Task: estimate the HSE06 result for Al25Sc2Ti9 (space group No. 8) (near configuration).
Answer: DOS near EF (about ±0.4 eV) 0.409 states/eV per atom

Q: What does HSE06 give for a Mn_{Ir} center (4-fold site) in CuIr3La2P4 (space group No. 21) (1 out of 9)?
A: The DOS near EF (about ±0.4 eV) is 0.261 states/eV per atom, the spin polarization near the Fermi level is 2.37 %, the total spin moment per cell is 4.417 Bohr magnetons and the maximum atom-resolved spin moment is 4.174 Bohr magnetons.

Q: What does r²SCAN+SOC give for a Li_{i}[0] center in W2Nb2STe7 (space group No. 156) (cell size N_atoms = 36)?
A: The DOS near EF (about ±0.4 eV) is 0.426 states/eV per atom.

Q: What does r2SCAN give for Ga2NiRh4Y (space group No. 123)?
A: The DOS near EF (about ±0.4 eV) is 0.455 states/eV per atom, the spin polarization near the Fermi level is -43.07 % and the maximum atom-resolved spin moment is 1.008 Bohr magnetons.